* Ga3Al3SbP2As3 (Cm): vdW-DF2 formation enthalpy -0.48 eV atom⁻¹
* Ni2Se3S, sheet: rMS-RPBEl electron affinity 4.77 eV
* Hf6GaP2 (P-62m), (10-10) surface, t_film = 12.3 Å: SOGGA N(E) within ~0.2 eV of EF 0.838 states/eV per atom
* SnGe2Se2Te (Cmc21): SCAN hole effective mass mh* harmonically averaged over directions 0.121 m0